{"compound": "IrCu2O5 (iridium copper oxide)", "space_group": "C2/c", "method": "r2SCAN", "density of states within about 0.4 eV of the Fermi energy [states/eV per atom]": 0.628}
{"compound": "Zr6Sn2O (zirconium tin oxide)", "space_group": "P4/mnc", "system": "neutral antisite tin on the zirconium sublattice (SnZr) (14-fold site), 36-atom supercell", "method": "rev-vdW-DF2", "density of states within about 0.4 eV of the Fermi energy [states/eV per atom]": 0.730}
{"compound": "CV2", "space_group": "P-3m1", "method": "vdW-DF", "density of states within about 0.4 eV of the Fermi energy [states/eV per atom]": 0.629}
{"compound": "Zr5Sn3P (zirconium tin phosphide)", "space_group": "P6_3/mcm", "system": "lead substituting for tin (PbSn), 1/12 substitution", "method": "r2SCAN+rVV10", "density of states within about 0.4 eV of the Fermi energy [states/eV per atom]": 0.483}
{"compound": "BN2Zr4", "space_group": "Cmcm", "method": "PBEsol", "density of states within about 0.4 eV of the Fermi energy [states/eV per atom]": 0.444}
{"compound": "Nb6SnPb intermetallic", "space_group": "Pm-3", "method": "PBEsol", "density of states within about 0.4 eV of the Fermi energy [states/eV per atom]": 1.165, "largest normal-mode wavenumber at the simulation cell's Brillouin-zone center [cm^-1]": 202.1, "ΔH_mix relative to Nb3Sn (Pm-3n) and Nb3Pb (Pm-3n) [meV per atom]": -1.803}
{"compound": "CuZnAs (copper zinc arsenide)", "space_group": "F-43m", "method": "r2SCAN", "density of states within about 0.4 eV of the Fermi energy [states/eV per atom]": 0.215}
{"compound": "Cr2NbTa2Ti3W8", "space_group": "Pm", "method": "PBEsol", "density of states within about 0.4 eV of the Fermi energy [states/eV per atom]": 0.968, "largest normal-mode wavenumber at the simulation cell's Brillouin-zone center [cm^-1]": 285.3, "ΔH_mix relative to TaNb2W4Cr (R-3m) and TaTi2W4Cr (R-3m) [meV per atom]": -1.565}
{"compound": "Pd5Ag2Bi intermetallic", "space_group": "C2/m", "system": "neutral antisite palladium on the bismuth sublattice (PdBi), 32-atom supercell", "method": "TM", "density of states within about 0.4 eV of the Fermi energy [states/eV per atom]": 0.712}
{"compound": "Ti5NbC3 (titanium niobium carbide)", "space_group": "C2/m", "system": "silver substituting for titanium (AgTi) (site 2 of 4), 1/20 substitution", "method": "r2SCAN+SOC", "density of states within about 0.4 eV of the Fermi energy [states/eV per atom]": 0.588}
{"compound": "Ba5Ag3 intermetallic", "space_group": "Fmmm", "system": "magnesium substituting for silver (MgAg) (10-fold site), 1/12 substitution", "method": "PBEsol", "density of states within about 0.4 eV of the Fermi energy [states/eV per atom]": 1.022}
{"compound": "D019 Ni3Sn", "system": "indium substituting for tin (InSn), 1/6 substitution", "method": "HSE06", "remark": "doubtful: the average over energy may be far from the value at the Fermi level itself, and can even change the other way", "density of states within about 0.4 eV of the Fermi energy [states/eV per atom]": 0.411}
{"compound": "Ti3Ta4NbC4 (titanium tantalum niobium carbide)", "space_group": "P3m1", "system": "neutral niobium vacancy (VNb), 48-atom supercell", "method": "PBEsol", "density of states within about 0.4 eV of the Fermi energy [states/eV per atom]": 0.680}
{"compound": "Bi3SbY4", "space_group": "P2/c", "system": "selenium substituting for bismuth (SeBi) (site 3 of 3), 1/12 substitution", "method": "r2SCAN", "remark": "doubtful", "density of states within about 0.4 eV of the Fermi energy [states/eV per atom]": 0.168}
{"compound": "RhAu2Bi4 intermetallic", "space_group": "C2/m", "system": "neutral gold vacancy (VAu) (next to 6 Bi and 2 Rh), 28-atom supercell", "method": "PBEsol", "density of states within about 0.4 eV of the Fermi energy [states/eV per atom]": 0.495}
{"compound": "ScRh2NiB (scandium rhodium nickel boride)", "space_group": "P4/mmm", "system": "neutral nickel vacancy (VNi), 30-atom supercell", "method": "HSE06", "density of states within about 0.4 eV of the Fermi energy [states/eV per atom]": 0.105}
{"compound": "O2SbSc2", "space_group": "I4/mmm", "system": "molybdenum substituting for antimony (MoSb), 1/5 substitution", "method": "LDA", "density of states within about 0.4 eV of the Fermi energy [states/eV per atom]": 0.407, "total spin moment per cell [Bohr magnetons]": 0.000, "maximum site-projected spin moment [Bohr magnetons]": 0.000}
{"compound": "Nb2Mo2C3", "space_group": "C2/m", "system": "Hf substituting for Nb, 1 in 8", "method": "r2SCAN", "density of states within about 0.4 eV of the Fermi energy [states/eV per atom]": 0.387}
{"compound": "ordered La4As2.5P0.5", "space_group": "I-4", "system": "neutral arsenic vacancy (VAs) (site 2 of 2), 28-atom supercell", "method": "r2SCAN", "density of states within about 0.4 eV of the Fermi energy [states/eV per atom]": 0.890}
{"compound": "Co2AlSi2 (cobalt aluminum silicide)", "space_group": "P-3m1", "system": "arsenic substituting for cobalt (AsCo), dopant: As, 5.56%", "method": "MS-PBEl", "density of states within about 0.4 eV of the Fermi energy [states/eV per atom]": 0.244}
{"compound": "BaCo2Si2 (barium cobalt silicide)", "space_group": "I4/mmm", "system": "nickel substituting for silicon (NiSi), 1/10 substitution", "method": "PBEsol", "remark": "doubtful: this method may have relaxed the cell to another structure than the given one", "density of states within about 0.4 eV of the Fermi energy [states/eV per atom]": 0.694}
{"compound": "IrSb (iridium antimonide)", "space_group": "P6_3/mmc", "system": "platinum substituting for iridium (PtIr), 1/24 substitution", "method": "HSE06", "density of states within about 0.4 eV of the Fermi energy [states/eV per atom]": 0.364}
{"compound": "Ti2CoCu3Al2 intermetallic", "space_group": "Pm", "method": "LDA", "density of states within about 0.4 eV of the Fermi energy [states/eV per atom]": 0.716}
{"compound": "LaZr2Ir2 intermetallic", "space_group": "I4/mmm", "system": "neutral zirconium vacancy (VZr), 25-atom supercell", "method": "PBEsol", "density of states within about 0.4 eV of the Fermi energy [states/eV per atom]": 0.825}